Task: estimate the HSE06 result for Sc5Se4S (I4/m) (remark: doubtful: it includes the strain energy of another functional's geometry).
Answer: formation enthalpy -1.8 eV/atom

Task: estimate the PBEsol result for V5B6 (Cmmm).
Answer: electronic density of states near the Fermi level (within about 0.4 eV) 0.371 states/eV per atom